Simulation summary

vdW-DF-C09 predicts that a film, in (110) orientation, of Ag2AlTi (thickness of about 8 Å, with substitution of the outermost Ti by W) has a work function of 4.37 eV. r2SCAN predicts that the (11-20) surface of Sc2In2S (R-3m) (3.5 Å film) has a work function of 3.76 eV. BEEF-vdW predicts that the tetragonal Ga2PdSrZn(100) surface (I-4m2, No. 119) (film thickness 8.7 Å) has a work function of 3.83 eV. PBEsol predicts that the tetragonal CoNi4(110) surface (I4/m, No. 87) (film thickness 11.6 Å) has a work function of 4.57 eV. r2SCAN gives the tetragonal Ir3Sc2Y(110) surface (P4/mmm, No. 123) (film thickness 9.2 Å) a work function of 4.01 eV. vdW-DF3-opt1 gives the tetragonal AlCa6Ga(100) surface (I4/mmm, No. 139) (film thickness 5.2 Å) a work function of 3.02 eV. LDA predicts that a sheet of TaS5 (P21/m) (2 layers) (remark: doubtful) has a work function of 5.07 eV. optB86b-vdW predicts that iodine replacing selenium (3-fold site) in a sheet of Bi2Sb2Se3Te3 (site fraction 1/6) has a work function of 4.53 eV. r2SCAN+SOC predicts that iodine replacing sulfur (site 1 of 2) in a sheet of Pt3S4SeTe (site fraction 1/16) (remark: doubtful) has a work function of 4.31 eV. PBEsol predicts that the tetragonal CaRuY2(110) surface (P4/mmm, No. 123) (film thickness 9.6 Å) has a work function of 3.15 eV. r2SCAN gives the tetragonal Co4In5Ni(110) surface (P4/mmm, No. 123) (film thickness 8.7 Å) (remark: doubtful) a work function of 4.36 eV. r2SCAN predicts that a sheet of MoVSe4 (Pm) (2 layers) has a work function of 5.60 eV. r2SCAN predicts that the tetragonal Cr3Ru(110) surface (P4/mmm, No. 123) (film thickness 4.0 Å) (remark: doubtful) has a work function of 4.61 eV. r2SCAN+SOC predicts that the (11-20) surface of LaAuGe (P-6m2) (6.6 Å film) has a work function of 3.78 eV. HSE03 predicts that a film, in (0001) orientation, of Cr3N2 (thickness of about 7 Å, with substitution of the outermost N by C) has a work function of 6.13 eV. BEEF-vdW gives the rhombohedral AuMg4PdPt2(10-10) surface (R-3m, No. 166) (film thickness 5.2 Å) a work function of 4.19 eV. HISS gives a (001) film of HfZr2Rh3 (about 15 Å thick (on the ordered crystal's own axes), with Co for the outermost Rh) a work function of 4.05 eV. HSE12 gives the rhombohedral Al3Pd4Ti(11-20) surface (R-3m, No. 166) (film thickness 10.9 Å) a work function of 4.60 eV. r2SCAN+D3(BJ) predicts that the hexagonal OSc2Zr(10-10) surface (P63/mmc, No. 194) (film thickness 13.6 Å) has a work function of 2.94 eV. r2SCAN+SOC predicts that the rhombohedral NbP3Ta2(10-10) surface (R32, No. 155) (film thickness 4.9 Å) has a work function of 4.39 eV. HSE06 predicts that the trigonal AuRhSn2(11-20) surface (P-3m1, No. 164) (film thickness 10.4 Å) has a work function of 4.55 eV. WC gives the (100) surface of MoAl (P4/nmm) (9.6 Å film) a work function of 4.09 eV. r2SCAN gives a nanosheet of NiPdTaTe3 a work function of 4.67 eV. HSE06 gives the orthorhombic GaTi3(100) surface (Pmmn, No. 59) (film thickness 9.2 Å) a work function of 4.42 eV.